Task: estimate the r2SCAN result for O-deficient site (V_O) with added F close to the a-HfO₂/a-SiO₂ interface (5.5 Å into the amorphous HfO2 from interface 1) (remark: one site in one model; not checked against measurements).
Answer: binding energy versus interstitial F 4.7 Å into amorphous HfO₂, positive if bound, n-type limit with EF at the a-HfO₂ CBM -0.13 eV